Computed values

crystal & space group & case & method & remark & result \\
\hline
RbScF2Cl2 & P4/mmm & neutral Cl vacancy, 24-atom cell, from the pure elements & LDA & doubtful: it includes the strain energy of another functional's geometry & E$_{form}$ 4.67 eV \\
Ru$_{6}$WTi$_{3}$Ta$_{2}$ & Immm & - & PET-OMat-S (machine-learned potential) & - & volume 15.2 A^3/atom \\
SnPb$_{5}$S$_{5}$Se & Pm & neutral Va$_{Pb}$ (site 5 of 5), 24-atom cell, μ$_{i}$ = μ$_{i}$(pure element) & PET-OMAD-S (machine-learned potential) & - & E$_{form}$ 1.69 eV \\
wurtzite magnesium monosulfide & P6$_{3}$mc & (11-20) face, 6.0 Å thick film & r2SCAN+D4 & doubtful: it includes the strain energy of another functional's geometry & surface formation energy 0.75 J/m² \\